Calculated properties

With PET-MAD-S 1.6 (machine-learned potential), we obtain for a LaYBiTe(11-20) slab in R3m (film thickness 9.0 Å) a surface formation energy of 0.9 J m⁻².
Calculations on Cs2TlVSe4 in I-42m with DFT (r2SCAN) (remark: doubtful) yield a harmonic average of the effective mass of holes over crystal directions of 1.321 m_e.
Calculations on SrPdTe in P-6m2 with DFT (PBEsol) yield a DOS within ~0.4 eV of E_F of 0.177 states/eV per atom.
When Fe (δ, Im-3m) is measured, the mean surface energy is 2.22 J/m² (high temperature, near melting point). Calculations on the (001) surface of Fe in Fm-3m (6.8 Å film) with DFT (r2SCAN) (remark: doubtful: it includes the strain energy of another functional's geometry) yield a surface formation energy of 1.0 J m⁻².